Simulation summary

DFT-LDA gives triclinic Ga6PSb2As3 in P1 (remark: doubtful: it includes the strain energy of another functional's geometry) an energy of mixing from Ga6PAs5 and Ga6PSb5 in the C2 structure of 14.00 meV/atom.